When the CH₃C(C)CHC(CH)CH₃/Ru(10-15) adsorption system is calculated with RPBE//rev-vdW-DF2 (remark: the same calculation in rev-vdW-DF2 missed its lab check), the formation energy referenced to gas-phase CH₄ and H₂ is 7.29 eV.